DFT results

1. Mg3LaSc2 (space group P4/mmm): HSE12+SOC volume 26.0 A^3/atom
2. Ru3CoCu6Al2 (space group Cm): HSE03 calculated band gap 0.00 eV
3. SrYFe2O5 (space group P4/mmm): HSE12s volume 12.2 A^3/atom
4. In2Al6AsPSb6 (space group Cm), biaxially strained by -1.5% in the (001) plane: GGA-PBEsol volume 27.9 A^3/atom
5. Ti2AlN (space group P63/mmc): GGA-PBEsol enthalpy of formation -1.29 eV/atom
6. CuNi3Sn3 (space group Cm), fixed AuNi3Sn3 cell: r²SCAN D(E) averaged from about 0.2 eV below to about 0.2 eV above EF 0.469 states/eV per atom
7. Na2ZnBr4 (space group Cmmm), biaxially strained by -1% in the (001) plane: r²SCAN energy difference ΔE with respect to the unstrained lattice 0.805 meV atom⁻¹, mean biaxial stress (tension positive) -0.371 GPa
8. SnI3Br (space group Pmn21): rev-vdW-DF2 volume 43.5 A^3/atom
9. hafnium sesquioxide (space group C2/m), [010] axis strained uniaxially by -1.5%: r²SCAN lattice parameter along the a axis 5.427 Å, b 9.032 Å, c lattice constant 5.432 Å, volumetric mass density 10.50 g/cc, average nearest-neighbor distance 2.136 Å, minimum distance from Hf to its nearest neighbors 2.101 Å
10. W3MoO12 (space group I4mm), +2% biaxial strain in the (110) plane, other dimensions held: r²SCAN (remark: doubtful) electron effective mass m* 0.27 m0
11. MnCoZn4 (space group Immm): HSE enthalpy of formation -0.06 eV/atom
12. Fe3Al5 (space group P4/mmm): rMS-RPBEl volume 12.5 A^3/atom
13. CoZn (space group Pmmn): HISS (remark: doubtful: it relaxed to a cell whose proportions differ from the given one's by over 8%) D(E) averaged from about 0.2 eV below to about 0.2 eV above EF 0.262 states/eV per atom, spin polarization near the Fermi level -24.86 %, maximum local spin moment 1.870 Bohr magnetons
14. NiAs-type barium oxide: r²SCAN volumetric mass density 6.203 g/cc, average nearest-neighbor distance 2.741 Å, lattice parameter along the a axis 3.785 Å, c lattice constant 6.615 Å, average distance from the Ba site to its 6 nearest neighbors 2.741 Å; vs experiment: BaO (halite, Fm-3m): density = 6.09 g/cm³ (calculated from molar volume)
15. HfZr2SiC4 (space group P3m1), at p = 10 GPa: r²SCAN (remark: doubtful) hole eff. mass (directional harmonic avg.) 1.134 m0
16. Nb6FeRh (space group Pm-3): r²SCAN D(E) averaged from about 0.2 eV below to about 0.2 eV above EF 0.650 states/eV per atom, polycrystalline shear modulus in the Voigt-Reuss-Hill approximation 87.10 GPa, Young's modulus (Voigt–Reuss–Hill average) 229.8 GPa, second-order elastic constant C11 402.1 GPa, second-order elastic constant C12 116.2 GPa, second-order elastic constant C44 61.79 GPa